First-principles data

With r2SCAN+rVV10, we obtain for the etch step CF4(g) → CF3 (on 1 O and 1 Sr) + F (on 4 Sr and 1 Ti) (CF4 breaking its C-F bond) on pristine tetragonal SrTiO3(001) with SrO termination (simulation cell with a 1.21 nm² cross-section parallel to the surface) a F-C separation at the saddle point (bond broken in the reaction) of 1.43 Å and an ω_imag at the TS, lower bound on its absolute value of 378 cm⁻¹.
Calculations on CH2CC adsorbed at the Si-terminated (011) face of MnP-structured RhSi, with axes b < a < c with rev-vdW-DF2 (remark: this method missed its lab check) yield a formation energy referenced to gas-phase CH4 and H2 of 4.68 eV.
Calculations on an O atom (bonded to 3 In and 1 Ga; 2.95 Å from the defect) at an O vacancy holding one H (charge -1; as H on metal; the missing O was bonded to 2 Ga and 2 Zn; nearest metals Zn at 1.3 Å, Zn at 1.6 Å, Ga at 2.3 Å, In at 2.8 Å and Ga at 3.2 Å) in amorphous InGaZnO4 (cooled at 3 K/ps) with HSE06 on r2SCAN geometries (remark: such values missed their lab check; a learned potential made the glass; it may ionize in a larger cell; metals trap two of the electrons, and in HSE06 such forms are almost never as stable as charge +1) yield a NQCC C_Q for ¹⁷O of -2.62 MHz.
Calculations on the reaction SiH2F2* → SiHF2* + H* on Si-terminated NiSi2(111) with RPBE//rev-vdW-DF2 yield an activation energy from the adsorbed reactant of 0.70 eV and an E_a,app (from the gas-phase reactant) of 0.79 eV.
With RPBE ΔSCF on r2SCAN+rVV10 geometries, we obtain for a C atom (in CH3Al; bonded to 3 H and Al) of reacted AlMe2Cl (split into CH3Al (on Ru), CH3 (on Ru) and Cl (on Ru)) on clean Ru(0001) (coverage = 0.99/nm2) (remark: not checked against measurements; other products may be lower) a ΔBE(C 1s) vs. C bonded to 3 H and Al in AlMe2Cl(g) (adsorbate-free surface work function added) of -1.51 eV.
With ωB97M-V/C-PCM//B3LYP-D4, we obtain for Ge-Sn bond breaking by H2O in the water-solvated GeH3-SnH3 cluster model of GeSn (3 additional explicit water molecules, pure water, direct pathway without an adduct) (remark: this method missed its lab check; the change with temperature is unreliable) a log10 of the Eyring rate constant per bond (s⁻¹) in pure water at 80 °C of -10.2 and a log10 of the Eyring rate constant per bond (s⁻¹) in pure water at 160 °C of -7.1.
Calculations on CH3NC* → CH3N* + C* on the Si-terminated C49-TiSi2(021) surface (a < c < b) with harmonic transition-state theory on rev-vdW-DF2 (remark: this method missed its lab check on barriers) yield a 200 °C forward rate constant, log10(k/s⁻¹) of 5.3, a 300 °C forward rate constant, log10(k/s⁻¹) of 6.7, a 400 °C forward rate constant, log10(k/s⁻¹) of 7.7 and a common logarithm of the rate constant of the back reaction in s⁻¹ per site, at 300 °C and unit coverages of -3.5.
With r2SCAN with HSE06 band edges, we obtain for a beryllium substitutional on tantalum in B-Ta2O5 (Δμ_i = 0 for all elements, relative to the elemental phases) (remark: not checked against measurements) a defect formation energy at mid-gap of 5.96 eV and a preferred defect charge q with the electron chemical potential at mid-gap of -3 e.
With optB88-vdW//rev-vdW-DF2, we obtain for the reaction Mo((CH3)3CN)2(N(CH3)2)2* → Mo((CH3)3CN)2(N(CH3)2)* + N(CH3)2* on Mo(110) precovered with 4.6 H per nm² (1.75 nm² of surface per periodic cell) (remark: the same calculation in rev-vdW-DF2 missed its lab check on clean surfaces' barriers) an activation energy from the adsorbed reactant of 0.65 eV, an E_a,app (from the gas-phase reactant) of -3.96 eV and a change in transition-state energy from the clean surface, with both energies relative to the gas of 0.05 eV.
With r2SCAN+rVV10, we obtain for a single Ga atom on free-standing graphene with a divacancy whose rim is decorated with one H on each of its 4 atoms (at the site where it adsorbs) (remark: this method missed its lab check) an atom-to-midplane distance of the sheet of 2.05 Å.
Calculations on gas-phase ligand exchange between NbF5 and SiH2Cl2 to form NbHF4 and SiHCl2F with transition-state theory with Eckart tunneling on CCSD(T)//ωB97X-D3(BJ) (remark: not checked against measurements; its basis overbinds saddles with such heavy atoms, so the barrier is probably too low) yield a decadic logarithm of the reaction rate constant in cm³ per molecule per second at 100 °C in the high-pressure limit of -23.9, a decadic logarithm of the reaction rate constant in cm³ per molecule per second at 200 °C in the high-pressure limit of -22.0, a decadic logarithm of the reaction rate constant in cm³ per molecule per second at 300 °C in the high-pressure limit of -20.7 and a decadic logarithm of the reaction rate constant in cm³ per molecule per second at 400 °C in the high-pressure limit of -19.8.
With ωB97M-V/SMD//B3LYP-D4, we obtain for Si–Ge bond oxidation in SiH(SiH3)2-GeH3 (SiGe cluster model) by aqueous H2O2 (reactants plus 3 explicit H2O, etchant conc. 1 M, multistep oxidative route) (remark: this method missed its lab check; the change with temperature is unreliable; ωB97M-V's barriers for Ge and SiGe are far above those from measured etch rates) a Gibbs free energy of activation ΔG‡ at 80 °C for the greatest climb from the reactants or any previously reached minimum of 148.8 kJ/mol and a log10(k_Eyring/s⁻¹) per bond at 80 °C with 1 mol/L etchant of -9.1.
Calculations on an In atom (bonded to 6 O; 3.40 Å from the defect) at interstitial H (charge -1; as H on metal; nearest metals In at 1.7 Å, Ga at 2.6 Å, Zn at 2.7 Å, Ga at 2.8 Å and Zn at 3.1 Å) in amorphous multicomponent oxide with In, Ga and Zn cations in a mole ratio of 2:1:3 with LAK on r2SCAN geometries (remark: such values missed their lab check, which had only other elements; a learned potential made the glass; usually not the lowest form at this charge; includes a lasting rearrangement of the glass) yield a ¹¹⁵In nuclear quadrupole coupling constant (C_Q) of 189 MHz.
With ωB97M-V//ωB97X-D3(BJ), we obtain for gaseous Ta(SiMe3)Cl4 (name: tetrachloro(trimethylsilyl)tantalum) a Ta(5d) character of the hole left by vertical ionisation of 33 %, a Si(3p) character of the hole left by vertical ionisation of 26 %, a Cl(3p) character of the hole left by vertical ionisation of 14 %, a C(2p) character of the hole left by vertical ionisation of 10 %, a Ta(6s) character of the hole left by vertical ionisation of 6 % and a H(1s) character of the hole left by vertical ionisation of 5 %.
Calculations on Sc7P3 [P63mc] with optB88-vdW//rev-vdW-DF2 (remark: not checked against measurements) yield a ΔH_f (from solid Sc and black phosphorus) of -1.01 eV/atom.
With PBEsol + Landauer transport, we obtain for the bcc-Mo(110)/B1-TiC(001)/bcc-Mo(110) trilayer with 4 atomic layers of TiC (bottom-up layer order, 7:5:7 surface meshes in the common cell, largest strain 2%, in-plane misorientation of close-packed rows 9° between layers 1 and 2 and 9° between layers 2 and 3) (remark: the same calculation in r2SCAN missed its lab check on sharp joins of pure metals; an idealized interface) a Sharvin-corrected specific resistance of 3.49 fΩ m², a mean electron reflectance of 80.9 % and an area-normalised Landauer conductance, G/A of 0.2320 ×10¹⁵ S/m².